First-principles data

La₃GeSe₂ in #12 was studied in HSE06, where its density of states within about 0.4 eV of the Fermi level equals 0.287 states/eV per atom. Within r2SCAN+SOC, La₃Cd₂ in #139 is found to have a density of states within about 0.4 eV of the Fermi level of 1.104 states/eV per atom.